Computed values

| formula | space group | case | functional | result |
|---|---|---|---|---|
| CuPt-ordered In$_2$AsSb | - | [1-100]–[11-20] shear strain: +1.2% | PET-MAD-S 1.6 (machine-learned potential) | energy relative to the unstrained cell 0.230 meV/atom; shear stress 0.236 GPa |
| BaIn2 | P4/nmm | -1.5% uniaxial strain along [110] | PBE+D3 | energy relative to the unstrained cell 0.778 meV/atom |
| ScInAl$_2$N$_4$ | I-4, no. 82 | (001) in-plane biaxial strain of -2% | DFT-PBEsol | energy relative to the unstrained cell 5.794 meV/atom; mean in-plane stress, positive in tension -3.767 GPa |
| NaLi$_2$F$_3$ | P2/m, no. 10 | (010) plane strained biaxially by +1%, remaining dimensions unchanged | PET-MAD-S 1.6 (machine-learned potential) | energy relative to the unstrained cell 0.852 meV/atom; mean in-plane stress, positive in tension 1.425 GPa |